DFT results

According to DFT (r2SCAN), a neutral Si-on-As antisite in SrRh6SiAs3 (space group P-6m2) (33-atom cell) has a D(E) averaged from about 0.4 eV below to about 0.4 eV above EF of 0.419 states/eV per atom.

According to r2SCAN+rVV10, a neutral C-on-N antisite (next to 4 Ta) in Ta3NbC2N2 (space group P3m1) (32-atom cell) has a D(E) averaged from about 0.4 eV below to about 0.4 eV above EF of 0.533 states/eV per atom.